Simulation summary

HfTiSiGeO8 (I-4m2) was studied in MS2 (remark: doubtful: it includes the strain energy of another functional's geometry), where its energy of mixing from HfTiSi2O8 and HfTiGe2O8 in the I-4m2 structure equals -2.400 meV/atom.